Computed values

Calculations on a stack of two TiS2 monolayers with r2SCAN+rVV10 yield a normal stiffness of 70.7 GPa/nm, a shear stiffness of 22.5 GPa/nm and a gap between the layers' outermost nuclei of 2.95 Å.